vdW-DF2 gives EtOH adsorbed on bare θ-TaN(0001), ending in Ta (coverage 1.12 × 10¹⁴ cm⁻², molecular state) (remark: the surface is metastable, as it has a lower form; at best metastable, as a reacted form is lower in r2SCAN+rVV10) a length of the shortest adsorbate-to-surface O-Ta bond of 2.26 Å.